Computed values

ZrNbCN (space group P3m1, #156) by DFT (PBEsol) → energy of formation -1.18 eV per atom
TaIrSi (space group Pnma, #62) by PET-MAD-S 1.6 (machine-learned potential) → energy of formation -0.88 eV per atom
TiCo6Ge6 (space group P6/mmm, #191) by DFT (PBEsol) → energy of formation -0.35 eV per atom
Be3La2As2P2 (space group Amm2, #38) by DFT (PBE) → energy of formation -0.63 eV per atom
Ni2SbTe2 (space group P63/mmc, #194) by DFT (PBEsol) (remark: doubtful: it includes the strain energy of another functional's geometry) → energy of formation -0.17 eV per atom
SnPt3S2Se6 (space group P2/m, #10) by PET-OMat-S (machine-learned potential) (remark: doubtful: it includes the strain energy of another functional's geometry) → energy of formation -0.35 eV per atom
MgCd4ZnSe3S3 (space group Pm, #6) by DFT (PBE) (remark: doubtful: it includes the strain energy of another functional's geometry) → energy of formation -0.74 eV per atom
FeCoSeTe (space group Pmm2, #25) by MACE-MPA-0 (machine-learned potential) (remark: doubtful: it includes the strain energy of another functional's geometry) → energy of formation -0.18 eV per atom
In3GaPAs3 (space group Pmm2, #25) by PET-OMAD-S (machine-learned potential) → energy of formation -0.22 eV per atom
TaWMo10 (space group I4/mmm) by PET-OMAD-S (machine-learned potential) → energy of formation -0.04 eV per atom
Al2PAs (space group P3m1, #156) by DFT (r2SCAN) (remark: doubtful: it includes the strain energy of another functional's geometry) → energy of formation -0.68 eV per atom
Ba3SrTaNbO9 (space group P3m1, #156) by DFT (PBEsol) → energy of formation -3.04 eV per atom